{"compound": "Ca3VO4", "space_group": "Pm-3m, #221", "method": "hybrid DFT (HSE06)", "max. atomic spin moment m_s [Bohr magnetons]": 2.616}
{"compound": "ScNbSe2Te2", "space_group": "P-6m2, #187", "system": "lattice parameters set to YNbSe2Te2 values", "method": "r2SCAN+D3(BJ)", "electronic density of states near the Fermi level (within about 0.2 eV) [states/eV per atom]": 0.968}
{"compound": "ordered Cd0.5Zn0.5Se", "space_group": "P3m1, #156", "method": "Stillinger-Weber (force field)", "bulk modulus [GPa]": 60}
{"compound": "Pb4SSe3", "space_group": "Imma", "method": "HSE03", "calculated energy gap [eV]": 0.6}
{"compound": "KLiAu2S2", "space_group": "Amm2, #38", "method": "PET-MAD-S 1.6+D3(BJ) (machine-learned potential)", "volume per atom [Å3/atom]": 24}
{"compound": "ordered ZnS0.5Se0.5", "space_group": "P-4m2, #115", "system": "+1.5% biaxial strain parallel to (110)", "method": "HSE06@PBE", "calculated minimum vertical band gap [eV]": 2.375}
{"compound": "Fe6GaSn", "space_group": "P-6m2, #187", "system": "opposite spins on successive (0001) layers", "method": "DFT (r2SCAN)", "total magnetic moment per atom [μB per atom]": 0.1}
{"compound": "SnPbS2", "space_group": "Fd-3m, #227", "method": "DFT (r2SCAN)", "remark": "doubtful: it includes the strain energy of another functional's geometry", "ΔH_f [eV/atom]": -0.5}
{"compound": "Ag2NiSn", "space_group": "P4/nmm, #129", "method": "PET-OMat-S (machine-learned potential)", "volume per atom [Å3/atom]": 17}
{"compound": "Fe3AuNi8", "space_group": "Pmmm", "method": "DFT-PBEsol", "electronic density of states near the Fermi level (within about 0.4 eV) [states/eV per atom]": 0.915, "spin polarisation of the electronic states near the Fermi level [%]": -61.76, "max. atomic spin moment m_s [Bohr magnetons]": 2.911}
{"compound": "MgCuZn4O6", "space_group": "P3m1, #156", "system": "+1.5% biaxial strain parallel to (0001)", "method": "DFT-PBE", "max. atomic spin moment m_s [Bohr magnetons]": 0.313, "ΔE vs. the undeformed cell [meV atom⁻¹]": 3.461, "avg. in-plane stress (+ = tension) [GPa]": 2.861}
{"compound": "LaLuAl2O6", "space_group": "I-42m", "system": "+3% biaxial strain in the (001) plane", "method": "DFT (r2SCAN)", "remark": "doubtful", "hole conductivity effective mass (directional harmonic mean) [m0]": 1.441}